Computed values

silicon carbide (No. 216), Ta_Si at the Si core of the Lomer edge dislocation, Burgers vector 1/2⟨110⟩, line along ⟨110⟩, glide plane (001), core structure: 5/7 ring, one defect per 12.3 Å of line / HSE06 on r²SCAN geometries (remark: the same calculation in r2SCAN missed its lab check in Si; the crystal between the cell's cores is strongly sheared) / binding energy to the dislocation (positive = attractive) at a Fermi level 0.34 eV above the VBM: 1.47 eV / binding energy to the dislocation (positive = attractive) at a Fermi level 2.18 eV above the VBM: 1.47 eV
silicon (No. 227), 90° Shockley partial dislocation with an Ge interstitial, Burgers vector 1/6⟨112⟩, line along ⟨110⟩, glide plane (111), core structure: glide set, with the double-period reconstruction, one defect per 15.4 Å of line / HSE06 on r²SCAN geometries (remark: the same calculation in r2SCAN missed its lab check; the core shifts or is rebuilt, so it depends on the defects' spacing) / binding energy to the dislocation (positive = attractive) at a Fermi level 0.09 eV above the VBM: 1.50 eV / binding energy to the dislocation (positive = attractive) at a Fermi level 0.97 eV above the VBM: 2.31 eV
GaAs (F-43m), Fe on Ga's site at the As core of the Lomer edge dislocation, Burgers vector 1/2⟨110⟩, line along ⟨110⟩, glide plane (001), core structure: 5/7 ring, one defect per 16.0 Å of line / HSE06 on r²SCAN geometries (remark: the same calculation in r2SCAN missed its lab check in Si; may be much too strong, as the cell's other dislocations add to the shear; includes the potential of a charged line, which depends on the cell; the crystal between the cell's cores is strongly sheared) / defect–dislocation binding energy for q = -1, positive for attraction: 0.92 eV